DFT results

Task: estimate the DFT-PBE result for rhombohedral Sb₂MnFeO₆ (space group R3, no. 146) (remark: not the ground state).
Answer: total magnetic moment per atom 0.71 μ_B/atom

Task: estimate the TPSS result for monoclinic Sn₂Cu₃Au₃ (space group Pm, no. 6).
Answer: D(E_F) 0.286 states/eV per atom

Task: estimate the SevenNet-0 (machine-learned potential) result for trigonal ordered Sn₂Ge₀.₅Si₀.₅O₄ (space group P3m1, no. 156).
Answer: volume 17.1 A^3/atom

Q: What does DFT-PBE give for rhombohedral Hf₅SnN₈ (space group R3̄m, no. 166) (-3% biaxial strain in the (0001) plane, other dimensions held)?
A: The mean NN distance is 2.074 angstrom, the distance from hafnium to the closest atom in its first coordination shell is 2.039 angstrom and the longest Hf bond length in the first coordination shell is 2.161 angstrom.

In the lab, MnSi (P213) shows a saturation moment per atom of 0.2 μB (B20, spontaneous moment per Mn; helimagnetic in zero field).
Q: What does DFT-PBEsol give for B20 MnSi (space group P213)?
A: The total magnetic moment per atom is 0.46 μ_B/atom.

Q: What does DFT (LDA) give for trigonal Sc₂YN₃ (space group P3̄m1, no. 164)?
A: The compression modulus is 207 GPa.

In experiments on Ni (phase not stated), the Debye temperature is 375 K (100 to 300 K, calorimetric, chosen to fit specific heat at 100-300 K).
Task: estimate the EAM (force field) result for hcp Ni.
Answer: θ_D^el 417.9 K

Q: What does DFT-PBEsol give for brunogeierite (GeFe₂O₄) (+2.4% biaxial strain in the (110) plane, other dimensions held) (remark: doubtful)?
A: The strain energy E_s is 14.29 meV atom⁻¹.